Computed values

Crystal & Space group & System & Theory & Remark & Result \\
\hline
ordered Mg$_{0.5}$Zn$_{0.5}$Se & P3m1 & $\mathrm{Cl_{Se}}$ (next to 1 Mg and 3 Zn), 1-in-18 replacement & DFT (r2SCAN) & - & lattice constant a 4.144 Å; lattice constant c 6.697 Å; mean distance from the doped site to its 4 nearest neighbours 2.697 Å; change in volume per atom 1.549 % \\
diantimony trisulfide & - & 2D sheet & DFT-PBE & - & electron affinity 4.30 eV \\
WPb$_{2}$ & P6$_{2}$22 & (0001) slab, t$_{film}$ = 5.1 Å & DFT (LDA) & doubtful: it includes the strain energy of another functional's geometry & surface energy 0.74 J/m2 \\
ordered Na$_{1.75}$Li$_{0.25}$Se & P$\bar{4}$3m & - & MACE-MPA-0 (machine-learned potential) & - & volume 25.9 Å³/atom \\
titanium(IV) selenide & - & 2D sheet & DFT-PBE & - & work function 5.23 eV \\
Sc$_{2}$InGaO$_{6}$ & R3 & - & DFT (r2SCAN) & doubtful & hole mass (harmonic mean over directions) 2.266 m_e \\
MoNiSi & - & thin film exposing the (110) face, ~10 Å thick, indexed on the ordered crystal's axes & DFT (r2SCAN) & - & work function 4.93 eV \\
SiCO$_{4}$ & P1 & - & MACE-MPA-0 (machine-learned potential) & - & formation energy -1.92 eV/atom \\
Sc$_{2}$In$_{2}$GaN$_{5}$ & R3m & $\mathrm{S_{N}}$ (next to 3 In and 3 Sc), 1-in-20 replacement & DFT-PBE & doubtful: it includes the strain energy of another functional's geometry & substitution energy 1.44 eV \\
NbW$_{2}$S$_{5}$Se & Cm & - & PBE+D3(BJ) & - & density of states within about 0.2 eV of the Fermi level 0.360 states/eV per atom \\
Ge7Si & R3m & Al substituting for Si, 1 in 4 & DFT-PBE & - & lattice constant a 4.055 Å; lattice constant c 39.80 Å; mean distance from the doped site to its 4 nearest neighbours 2.480 Å; change in volume per atom 0.540 % \\
HfZr$_{2}$SnS$_{8}$ & Cm & 2D sheet, layer number N = 1 & r2SCAN+D3(BJ) & - & cleavage energy 0.32 J/m2 \\
MnSb$_{4}$ & C2/m & - & DFT-PBE & - & net magnetic moment 0.51 μB/atom \\
InGaO$_{3}$ & R$\bar{3}$ & (0001) slab, t$_{film}$ = 4.8 Å & DFT-PBEsol & doubtful: it includes the strain energy of another functional's geometry & surface energy 1.24 J/m2 \\
ordered Sn$_{0.625}$Si$_{0.25}$Ge$_{0.125}$ & I$\bar{4}$2m & - & PET-MAD-S 1.6 (machine-learned potential) & - & volume 29.6 Å³/atom \\
FeNi$_{2}$ & Pmmm & - & DFT-PBEsol & - & volume 10.6 Å³/atom \\